How well do first-principles methods describe Cs2Al(NO3)5 (P3121)?

### Density
| source | value | notes |
|---|---|---|
| experiment | 2.69 g/cm³ | single crystal |
| r2SCAN | 2.85 g/cm³ | calculated |